C32H28Br2N8O2 [P-1] | r2SCAN+rVV10 shifted to the HSE06 gap | refractive index in the long-wavelength limit 1.79 | electronic contribution to the dielectric constant 3.19 | refractive index n (λ = 589 nm) 1.85 | long-wavelength birefringence 0.314 | double refraction for 589 nm light 0.395 | Abbe number Vd 15